First-principles data

compound, case, method, remark, distance from the Al solute to the nearest Si atom [Å], distance from the Al solute to the nearest Ti atom [Å], Bader partial charge of the Al impurity atom [e], Hirshfeld magnetic moment of the aluminum solute [Bohr magnetons], aluminum solute atomic volume from Voronoi analysis [Å^3]
Al substituting for Ti at the coincidence interface of C54 TiSi2(001) with Si-terminated 3C-SiC(111), "most stable site, one solute atom per 0.59 nm², matched at 3:7 surface cells, rotated by 10.7°, SiC strained by 1.6% and 1%, with a the shortest axis and c the longest", DFT (r2SCAN), "an idealized interface, with no sites tried inside the SiC", 2.53, 2.77, 1.67, 0.00, 15.1